Calculated properties

Q: What does WC give for IrCo2Ga in #216?
A: The density of states N(E) averaged over approximately EF ± 0.4 eV is 1.062 states/eV per atom, the spin polarization near EF is -63.61 % and the largest atomic spin magnetic moment is 1.735 μ_B.

Task: estimate the r2SCAN+SOC result for the (001) surface plane of Ti2TaSi6 in #21 (13.1 Å film).
Answer: vacuum work function 3.8 eV

Q: What does HSE06+D3(BJ) give for a neutral Ti vacancy in Ti2Cl3Br3 in P-62m (24-atom cell) (remark: doubtful)?
A: The calculated widest band gap in the vicinity of the Fermi level is 1.328 eV.

Q: What does SevenNet-0 (machine-learned potential) give for N-site Al (Al_N) in AgBC4N4 in #215 (1 in 16)?
A: The substitutional energy is 2.8 eV.

Q: What does LDA+U give for the (010) surface plane of K2VCl3F in #71 (4.9 Å film) (remark: not the ground state)?
A: The net magnetic moment μ is 0.4 μB per atom.

Q: What does HSE give for the (11-20) surface of CdHg2Zn2S5 in R3m (4.0 Å film)?
A: The calculated band gap is 2.8 eV.

Task: estimate the r2SCAN+SOC result for RbCdInCl6 in #149.
Answer: calculated smallest valence-to-conduction band gap at the same k-point 4.244 eV

Task: estimate the PET-OMAD-S (machine-learned potential) result for Sr-site Hf (Hf_Sr) in SrCoGa5 in #123 (1 in 4).
Answer: substitutional energy -0.8 eV

Q: What does GGA-PBEsol give for PtPd3Bi8 in #148?
A: The density of states N(E) averaged over approximately EF ± 0.4 eV is 0.461 states/eV per atom.

Task: estimate the HSE result for a neutral Te vacancy (site 1 of 2) in Sc5Te2 in Cmcm (28-atom cell, Sc-rich) (remark: doubtful: it includes the strain energy of another functional's geometry).
Answer: formation energy E_f 1.2 eV

Task: estimate the rMGGAC result for Ga5AlP2As4 in #25.
Answer: calculated widest band gap in the vicinity of the Fermi level 2.035 eV and calculated ε(lowest unoccupied) − ε(highest occupied) 2.035 eV

Task: estimate the HSE result for Na3Tl2Br5 in C2/m.
Answer: ΔEf -1.4 eV/atom